Calculated properties

Within r²SCAN, a Si dangling bond (backed by two C and one N) with As substituted for the Si, near the interface of nitrided SiO2 on 4H-SiC(11-20) (0.7 Å into the 4H-SiC from interface 2) (remark: one site in one model; shallow levels aren't counted) is found to have a stable charge state q for all Fermi levels in the 4H-SiC gap of 0.00 e.